DFT results

At the r²SCAN level, Na₄SnO₄ (P-1) shows a density of 3.42 g/cc, a signed distance to the hull of all other phases (positive above) of 26 meV per atom and an atomization energy per atom of 3.81 eV per atom.
At the r²SCAN level, K₅Th₂F₁₃ (Cmc2₁) shows a volume per atom of 16.5 Å³/atom.
According to r²SCAN, Ba₂RuO₃(BO₃) (P6₃mc) has a volume per atom of 13.7 Å³/atom.
At the r²SCAN level, TiP-type HfAs (P63/mmc) shows a magnetic moment per atom of 0.00 μ_B/atom.
According to r²SCAN, Na₂PtH₆ (Fm-3m) has a compression modulus of 26 GPa.
At the r²SCAN level, LiCrSe₂ (P-3m1) shows an E_form of -1.12 eV per atom.
At the r²SCAN level, Mg7Si2O8(OH)6 (P63) shows a magnetic moment per atom of 0.00 μ_B/atom.
At the r²SCAN level, CaVOS₂ (P-1) shows a density of 3.49 g/cc, a signed distance to the hull of all other phases (positive above) of 78 meV per atom and an atomization energy per atom of 5.12 eV per atom.